{"compound": "a-HfO2 with an OH site density of 6.7 sites/nm²", "system": "reaction [C6H6N]* + GaCl3 → Cl* + [C6H6N]GaCl2 at a full inhibitor layer of aniline (bound by aniline + OH* → C6H6N* + H2O; 4.2 per nm²), less one molecule per cell,, 1.19 nm² supercell", "method": "optB88-vdW//r2SCAN+rVV10", "remark": "not checked against measurements; in the adsorbed product the ligand only bridges to the surface; one patch of a glass that a learned potential made", "reaction energy from the separated reactants to the adsorbed products [eV]": -0.99}
{"compound": "clean tungsten (110) surface", "system": "MoO2Cl2 adsorbed on a full inhibitor layer of aniline (bound by aniline → C6H6N* + ½ H2; 2.7 per nm²), less one molecule per cell,, 1.48 nm² supercell", "method": "transition-state theory on r2SCAN+rVV10", "remark": "not checked against measurements; with estimated vibrations", "molecular desorption activation energy from the local Arrhenius slope at 400 °C [eV]": 5.60, "log₁₀ of the Arrhenius prefactor for desorption of the intact molecule, in s⁻¹, at 400 °C": 18.0, "log10 of the rate constant for non-dissociative desorption in s⁻¹ at 250 °C": -36.0, "log10 of the rate constant for non-dissociative desorption in s⁻¹ at 400 °C": -23.9, "log10 of the rate constant for non-dissociative desorption in s⁻¹ at 550 °C": -16.3}
{"compound": "amorphous SiO2 with 4.1 OH per nm²", "system": "reaction O-H* + GaMe3 → O-GaMe2* + CH4 (GaMe3 = trimethylgallium) at a full inhibitor layer of (dimethylamino)trimethylsilane (bound by SiMe3(NMe2) + H* → SiC3H9* + C2H7N; 2.8 per nm²), less one molecule per cell,, 1.45 nm² cell, gas at 10 Pa", "method": "transition-state theory on r2SCAN+rVV10", "remark": "not checked against measurements; one patch of a glass that a learned potential made; the slab has a lower form; with estimated vibrations", "Arrhenius activation energy for reaction from the adsorbed state (250 °C) [eV]": 0.84, "log₁₀ of the Arrhenius prefactor for the surface reaction starting from the adsorbed state, in s⁻¹, at 250 °C": 13.1, "lg(k/s⁻¹) for the reaction starting from the adsorbed state, 250 °C": 5.0, "log10 k_r (reverse reaction, k_r in s⁻¹) at 250 °C": -8.1, "k_B T² d ln k_des/dT for the gaseous product at 250 °C [eV]": 0.08, "log10 of the attempt frequency for desorption of the volatile product in s⁻¹ at 250 °C": 13.3}
{"compound": "TiN(111), with a full layer of O in the places of the next N, and H on one O in three, carrying the product of O-H* + RuCpEt(CO)2 → O-RuEt(CO)2* + CpH", "system": "H2 adsorbed, cell footprint 0.93 nm², gas pressure set to 10 Pa", "method": "transition-state theory on rev-vdW-DF2//r2SCAN+rVV10", "remark": "not checked against measurements; the precursor's own reaction is doubtful", "log10 of the equilibrium fractional coverage by the intact molecule at 250 °C, ignoring reactions": -7.7}
{"compound": "clean copper (111) surface", "system": "reaction NiCp2 → C10H9Ni* + H* (by C-H scission; NiCp2 = bis(cyclopentadienyl)nickel) at a full inhibitor layer of aniline (bound by aniline → C6H6N* + ½ H2; 5.4 per nm²), cell footprint 1.48 nm², gas pressure set to 10 Pa", "method": "transition-state theory on rev-vdW-DF2//r2SCAN+rVV10", "remark": "not checked against measurements; a surface atom is drawn up, over an unknown barrier; from a constrained structure, not a true saddle; its electronic state is in doubt; the final products' energy is unknown; with estimated vibrations", "log10 of the net rate per site in s⁻¹ at 150 °C, ignoring competing reactions": -30.1, "log10 of the net rate per site in s⁻¹ at 250 °C, ignoring competing reactions": -24.3, "log10 of the net rate per site in s⁻¹ at 350 °C, ignoring competing reactions": -20.3}
{"compound": "clean ruthenium (0001) surface", "system": "HfCl4 adsorbed on a full inhibitor layer of ethanol (bound by EtOH → C2H5O* + ½ H2; 5.7 per nm²), 1.57 nm² supercell", "method": "r2SCAN+rVV10", "remark": "not checked against measurements; it binds more strongly between the inhibitors", "E_ads of the molecule (negative = bound) [eV]": -0.37}